decomposition of surface-bound SiH3OC(CH3)(CHC(CH3)(O)) to adsorbed acetylacetonate and adsorbed SiH3 on iridium (211), acac: acetylacetonate by rev-vdW-DF2 (remark: this method missed its lab check; a lower, chelated state may have been missed; the path may rise further; the barrier may be far too high, as the path may not begin at the reactant's lowest pose; it probably has a faster way to split; only an estimate, as no saddle converged; a reactant or product has no intact minimum; further bonds break past the saddle) -> activation barrier from the adsorbed reactant 0.34 eV
decomposition of surface-bound CH3NH to surface-bound CH3N and hydrogen adatom on Ru(10-15) by r²SCAN+rVV10//rev-vdW-DF2 (remark: the same calculation in rev-vdW-DF2 missed its lab check) -> activation barrier from the adsorbed reactant 0.99 eV
BH3* → BH2* + H* on Mo(110) precovered with 2.9 (CH3)3CN/nm², in-plane cell area 1.75 nm² by r²SCAN+rVV10//rev-vdW-DF2 (remark: the same calculation in rev-vdW-DF2 missed its lab check on clean surfaces' barriers; the barrier may be too high, as the path starts above the reactants' lowest state) -> activation barrier from the adsorbed reactant 0.45 eV, reverse activation barrier from the separately adsorbed products 0.79 eV
surface reaction BH2N(C(CH3)(NCH3))(CH3)(ads) → Me-amd(ads) + BH2(ads) on Rh(111), Me-amd: N,N'-dimethylacetamidinate by rev-vdW-DF2 (remark: this method missed its lab check) -> activation barrier from the adsorbed reactant 0.81 eV, energy of the transition state relative to the gas-phase reactant -2.01 eV